First-principles data

Q: What does PBEsol give for YCu4In (F-43m) (r2SCAN structure) (remark: its Fermi surface is small, so slight doping could change this greatly)?
A: The average carrier speed at the Fermi level is 4.58 ×10⁵ m/s.

Task: estimate the HSE06 (relaxed in HSE06) result for the nitrogen-on-oxygen substitutional defect in In2O3 (amorphous) (at an O site originally bonded to In at 2.17 Å, In at 2.18 Å, In at 2.29 Å, In at 2.37 Å) (remark: a learned potential made the glass; not checked against measurements, and a related check on crystals missed; one site in one model).
Answer: reaction energy for filling the oxygen vacancy with ½N2 (charge state +2 → -1, Fermi level at the CBM, negative if favorable) 3.40 eV

Q: What does RPBE//r²SCAN+rVV10 give for the reaction MoO2Cl2 → MoO2Cl* + Cl* (dissociative adsorption) on bare GaN film surface, (10-10) orientation (0.99 nm² cell) (remark: r2SCAN+rVV10 missed its lab check on barriers; a higher saddle may lie on the way; the saddle covers only a later part of the step; the saddle may be that of another motion)?
A: The barrier height with respect to the start of the path is 0.54 eV, the TS energy vs. separated reactants is -1.40 eV and the barrier for the reverse reaction is 0.32 eV.

Q: What does ωB97X-D3(BJ) give for gaseous AlO(OH) (name: hydroxooxoaluminium)?
A: The Hirshfeld atomic charge of Al is 0.79 e, the net Hirshfeld charge on the single-atom oxygen ligand of the central aluminum is -0.59 e and the sum of Hirshfeld atomic charges over the OH ligand is -0.19 e.

Q: What does r²SCAN with spin–orbit coupling + Boltzmann transport with a constant mean free path give for In3Te4 (R-3m) (r2SCAN structure) (remark: the same calculation in r2SCAN missed its lab check; without dispersion, so weakly bound layers or chains may lie too far apart; so anisotropic that a polycrystal's value can lie far from the mean)?
A: The Hall carrier concentration n_H at 295 K (from the magnitude of the mean R_H) is 0.246 ×10²² cm⁻³ and the Hall mobility at 295 K normalized to a 1 nm mean free path is 5.95 cm²/(V s).

Q: What does r2SCAN give for a Zn atom (bonded to 4 O; 3.61 Å from the defect) at interstitial H (charge -1; as a hydroxyl; nearest metals Ga at 2.3 Å, Zn at 2.5 Å, Zn at 2.8 Å, Zn at 2.9 Å and Zn at 3.0 Å) in amorphous Ga-Zn oxide (Ga:Zn = 1:1) (remark: such values missed their lab check; a learned potential made the glass; metals trap two of the electrons, and in HSE06 such forms are almost never as stable as charge +1; includes a lasting rearrangement of the glass)?
A: The ⁶⁷Zn quadrupolar coupling constant C_Q is 16.0 MHz and the electric field gradient asymmetry parameter is 0.58.

Task: estimate the rev-vdW-DF2 result for the band of the N-C stretch of CH3 bonded to N (mixed with the N-C stretch of CH2 bonded to C and N; skeletal bend at Hf bonded to three N and O; the 2nd highest in wavenumber of 3 such; one mode per cell) at the reacting site after the step O-H* + Hf(NEtMe)4 → O-Hf(NEtMe)3* + HNEtMe on SiO2 (amorphous, surface OH: 4.1 nm⁻²) (1.5 nm² cell) (remark: such values missed their lab check in r2SCAN+rVV10; one small patch, and a learned potential made the glass; the product may have lower forms).
Answer: ω_harm 1113 cm^-1

Task: estimate the ωB97M-V/SMD//B3LYP-D4 with 12 explicit outer waters plus a DLPNO-CCSD(T) correction found without them result for the formation of [NbO(C3H2O4)(OH)(H2O)2] from [NbO(OH)3(H2O)2] and C3H4O4 in aqueous solution with release of 2 H2O (ligand, in any protonation state: malonate) (remark: not checked against measurements, and ωB97M-V/SMD's mean absolute error on binding constants is 1.8 log units).
Answer: base-10 logarithm of the equilibrium constant at 25 °C 5.8

Task: estimate the r²SCAN+rVV10 result for the etch step CF3I(g) → CF3 (on 1 Hf and 1 O) + I (on 2 Hf) (CF3I breaking its C-I bond) on bare (-111) surface of monoclinic HfO2 (1.31 nm² cell) (remark: not checked against measurements).
Answer: adsorption energy of the unreacted molecule (negative = exothermic) -0.75 eV and reaction energy from the separated reactants to the product -3.04 eV

Q: What does RPBE on r²SCAN geometries give for shear displacement of 1/3[2-1-10] across the (01-11) slip plane in TiB2 (P6/mmm) (between atomic planes 1.35 Å apart) (remark: not checked against measurements)?
A: The γ_usf with in-plane atomic positions held fixed and relaxation along the plane normal is 4437 mJ/m².

Task: estimate the HSE06 on r²SCAN geometries result for an O atom (bonded to 3 Ga; 3.63 Å from the defect) at interstitial H (charge -1; as a hydroxyl; nearest metals Zn at 2.4 Å, In at 2.7 Å, In at 2.8 Å, Ga at 2.8 Å and Ga at 3.0 Å) in amorphous InGaZnO_x (In/Ga/Zn molar ratio 1/3/2) (remark: such values missed their lab check; a learned potential made the glass; it may ionize in a larger cell; metals trap two of the electrons, and in HSE06 such forms are almost never as stable as charge +1).
Answer: ¹⁷O quadrupole coupling constant (C_Q) 4.14 MHz

Q: What does r²SCAN on HSE06 geometries give for a zinc atom occupying a silicon lattice site (Zn_Si) in 4H-SiC (4H polytype, charge -1, spin 1/2, on the hexagonal site of Si, about Cs symmetry, nucleus: Zn with 4 C at 2.00 to 2.17 Å, part of the defect, 2.17 Å from the atom with the most spin) (remark: the isotropic part lacks core polarization)?
A: The ⁶⁷Zn Fermi contact parameter a is -33.1 MHz and the ⁶⁷Zn dipolar hyperfine coupling T (A∥ = a_iso + 2T) is 10.8 MHz.

Task: estimate the r²SCAN-D4/SMD//B3LYP-D4 with 12 explicit outer waters result for the aqueous [Au(OH)2(H2O)2]⁺/[Au(OH)2]⁻ redox couple (2 e⁻, 2 H2O released on reduction) (remark: the method's mean absolute error on like measurements is 0.30 V).
Answer: standard reduction potential vs. SHE 0.73 V

Task: estimate the HSE06 on r²SCAN geometries result for an O atom (bonded to 1 In, 1 Ga and 2 Zn; 3.50 Å from the defect) at an O vacancy (charge 0; the missing O was bonded to 1 Ga and 3 Zn; nearest metals Ga at 1.5 Å, Zn at 1.5 Å, Zn at 2.6 Å, Zn at 2.7 Å and Ga at 3.6 Å) in amorphous InGaZnO4 (a-InGaZnO4) (remark: such values missed their lab check; a learned potential made the glass).
Answer: ¹⁷O quadrupole coupling constant (C_Q) -1.81 MHz

Task: estimate the RPBE//rev-vdW-DF2 result for Nb5Si3 (I4/mcm) (remark: not checked against measurements).
Answer: temperature-dependent free energy of formation evaluated at 200 °C in the harmonic approximation -0.648 eV atom⁻¹, temperature-dependent free energy of formation evaluated at 300 °C in the harmonic approximation -0.642 eV atom⁻¹ and temperature-dependent free energy of formation evaluated at 400 °C in the harmonic approximation -0.636 eV atom⁻¹

Task: estimate the r²SCAN+rVV10 result for the etch reaction Ir(s) + 3 Hacac(g) → Ir(acac)3(g) + 1.5 H2(g) of crystalline Ir (Fm-3m).
Answer: overall energy of reaction per atom etched 1.27 eV